{"compound": "CaAu5Al", "space_group": "I-4m2", "method": "DFT (r2SCAN)", "colour parameter L*": 84, "a*": -3, "CIE b*": 8, "C*_ab": 8}
{"compound": "Pt5SnP", "space_group": "P4/mmm", "method": "DFT (r2SCAN)", "colour parameter L*": 78, "a*": -2, "CIE b*": -2, "C*_ab": 3}
{"compound": "Rh2InP", "space_group": "Pmmn", "method": "DFT (r2SCAN)", "colour parameter L*": 77, "a*": -1, "CIE b*": 3, "C*_ab": 3}
{"compound": "Cu2Ag2AuZn2", "space_group": "C2/m", "method": "DFT (r2SCAN)", "colour parameter L*": 92, "a*": 0.00, "CIE b*": 27, "C*_ab": 27}
{"compound": "SrCu2GaSi", "space_group": "Imm2", "method": "DFT (r2SCAN)", "colour parameter L*": 78, "a*": -4, "CIE b*": 0.00, "C*_ab": 4}
{"compound": "Ba2Ni", "space_group": "P42/mnm", "method": "DFT (r2SCAN)", "colour parameter L*": 79, "a*": 1, "CIE b*": 3, "C*_ab": 3}
{"compound": "LaRhIrSnP", "space_group": "P4/nmm", "method": "DFT (r2SCAN)", "colour parameter L*": 72, "a*": 3, "CIE b*": 0.00, "C*_ab": 3}
{"compound": "YZnSi", "space_group": "P63/mmc", "method": "DFT (r2SCAN)", "colour parameter L*": 75, "a*": 1, "CIE b*": 7, "C*_ab": 7}
{"compound": "Y3Mg3Pt2Au", "space_group": "P-62m", "method": "DFT (r2SCAN)", "colour parameter L*": 82, "a*": -7, "CIE b*": 5, "C*_ab": 8}
{"compound": "Ta2AlB", "space_group": "P6_3/mmc", "method": "DFT (r2SCAN)", "colour parameter L*": 72, "a*": 0.00, "CIE b*": 5, "C*_ab": 5}
{"compound": "Ca2Zn15Ga2", "space_group": "R-3m", "method": "DFT (r2SCAN)", "colour parameter L*": 87, "a*": -1, "CIE b*": -2, "C*_ab": 2}
{"compound": "Y2Ni2Au", "space_group": "Cmmm", "method": "DFT (r2SCAN)", "colour parameter L*": 79, "a*": 0.00, "CIE b*": 4, "C*_ab": 4}
{"compound": "TiNi6Cu", "space_group": "P4/mmm", "method": "DFT (r2SCAN)", "colour parameter L*": 85, "a*": 1, "CIE b*": 1, "C*_ab": 1}
{"compound": "Sc2CoIn8", "space_group": "P4/mmm", "method": "DFT (r2SCAN)", "colour parameter L*": 84, "a*": -2, "CIE b*": 4, "C*_ab": 4}
{"compound": "Ca2Ni2Ga", "space_group": "C2/c", "method": "DFT (r2SCAN)", "colour parameter L*": 81, "a*": -1, "CIE b*": 7, "C*_ab": 7}
{"compound": "BaAg2InTe4", "space_group": "I-42m", "method": "r²SCAN+rVV10", "colour parameter L*": 63, "a*": 0.00, "CIE b*": -3, "C*_ab": 3}